DFT results

When triclinic Ba8Sr7Bi8In8VO48 [#1] is calculated with DFT-PBEsol, the heat of formation is -1.97 eV atom⁻¹.
When monoclinic Mg2HgSe3 [#9] is calculated with DFT-r2SCAN, the heat of formation is -1.05 eV atom⁻¹.
We ran DFT-r2SCAN on tetragonal Fe14GaSi [#123] and found that its heat of formation is -0.04 eV atom⁻¹.
We ran DFT-r2SCAN on orthorhombic TmCoGe2 [#63] and found that its heat of formation is -0.58 eV atom⁻¹.
When holmium titanate pyrochlore is calculated with PBE0, the heat of formation is -3.53 eV atom⁻¹.
We ran DFT-r2SCAN on farringtonite Mg3(PO4)2 [P21/c] and found that its heat of formation is -2.87 eV atom⁻¹. Measurements on it find a formation enthalpy of -3780.7 kJ/mol (298 K).
We ran r2SCAN+rVV10 on NH4CdCl3-type rubidium lead iodide and found that its heat of formation is -1.15 eV atom⁻¹.
We ran DFT-r2SCAN on triclinic BiZrO4 [#2] and found that its heat of formation is -2.38 eV atom⁻¹.